Calculated properties

formula	space group	case	method	remark	result
CoMnFe<sub>2</sub>O<sub>6</sub>	R3	-	DFT-HSE06	-	largest atomic moment 3.94 μB; magnetisation 0.00 T; lead of parallel spins over the best other order -111 meV per magnetic atom
Tb<sub>2</sub>MgCoO<sub>6</sub>	P2<sub>1</sub>/c	-	r²SCAN+U	-	density 7.68 g/cm³; energy above competing phases 3 meV/atom
CsKP<sub>3</sub>	Fmmm	gap: HSE06, wavelength: 589, thickness: 500	r²SCAN with independent particles and HSE06's gap	-	electronic permittivity by independent particles 6.11
Ni<sub>2</sub>Mo<sub>5</sub>Se<sub>13</sub>	P-6m2	-	DFT-r2SCAN	the magnetic order is undecided	magnetic moment 0.05 μB per atom